According to PBE0-D3(BJ)/SMD//B3LYP-D4 with no outer waters, the aqueous conversion of [La(C2H3O2)(OH)(H2O)7]⁺ (capped square antiprismatic, singlet, ligand bound by 1 carboxyl O) to [La(C2H3O2)(OH)(H2O)6]⁺ (dodecahedral, singlet, ligand bound by 1 carboxyl O) (balanced by liquid water; ligand, in any protonation state: acetate) (remark: not checked against measurements) has a standard free energy change ΔG° at 25 °C of -3.3 kJ/mol.